Calculations on a Mo atom (in ClMoO2; bonded to 2 O and Cl, and to Si of the surface) of reacted MoO2Cl2 (split into ClMoO2 (on Si) and Cl (on Si)) on bare Si(111), with adatoms and rest atoms (2×2) (coverage 0.65 per nm²) with r2SCAN on r2SCAN+rVV10 geometries (remark: the real surface's full reconstruction is left out; other products may be lower; less sure, as electrons probably drifted into a level that the hole pulls down) yield a Bader charge of Mo (with the core hole, counting its charge) of 0.99 e, a local spin moment of Mo (with the core hole) of 0.31 μB and an adsorbate's gain of Bader electrons with the core hole (which overstates the charge transfer) of 1.03.
With r²SCAN, we obtain for interstitially incorporated Mo in amorphous Zn2SiO4 (charge 0, mean over cells) (remark: a learned potential made the glass; a saddle is unconfirmed) a Bader charge of Mo (at the transition state of migration) of 1.43 e, a net spin moment (at the transition state of migration) of 4 μB, a distance from Mo to its nearest atom (at the transition state of migration) of 2.04 Å and a strain energy of the glass (at the transition state of migration) of 7.78 eV.
Calculations on the fluorine-phosphorus pair (F(S)–P(S)) in molybdenite (MoS2) [P63/mmc, hexagonal] (2H polytype, at the measured lattice, charge 0) with r²SCAN yield a Bader charge of Mo (one atom 1.7 Å from the defect's centre) of 1.21 e, a Bader charge of S (mean over 2 atoms 2.7 Å from the defect's centre) of -0.64 e, a Bader charge of Mo (one atom 2.8 Å from the defect's centre, the lower in value of 2 sorts there) of 1.17 e, a Bader charge of Mo (one atom 2.8 Å from the defect's centre, the higher in value of 2 sorts there) of 1.31 e, a Bader charge of S (mean over 2 atoms 3.4 Å from the defect's centre) of -0.63 e and a Bader charge of Mo (one atom 3.6 Å from the defect's centre, the lower in value of 2 sorts there) of 1.18 e.
Calculations on interstitially incorporated Mo in amorphous ZrO2 (charge +5, mean over cells' lowest sites) with r²SCAN (remark: a learned potential made the glass) yield a Bader charge of Mo of 2.56 e and a net spin moment of 1 μB.